compound  space group  system  functional  result
NaO  Immm, No. 71  (010) slab, film 19.4 angstroms in thickness  TASK  ionization energy 3.56 eV
CoFeTi2Sb2  I-42d, No. 122  -  GAM  net moment 0.15 μB/atom